| compound | theory | remark | electron barrier [eV] | hole barrier [eV] |
|---|---|---|---|---|
| platinum (111) [Fm-3m] contact to tin selenide (100) [Pnma] | r2SCAN+rVV10 with HSE06 band edges | this method failed a lab check: a barrier's change between two metals on one substrate | 0.336 | 0.647 |
| R-3m Bi(01-15) on Fm-3m BaS(100) | r2SCAN+rVV10 with HSE06 band edges | this method failed a lab check: a barrier's change between two metals on one substrate | 1.45 | 1.62 |